Simulation summary

We ran SevenNet-0 (machine-learned potential) on PbSnSSe (R3m) and found that its V/N is 27.6 Å3/atom.
When CaSn3Se4 (Pm-3m) is calculated with GGA-PBEsol, the V/N is 26.1 Å3/atom.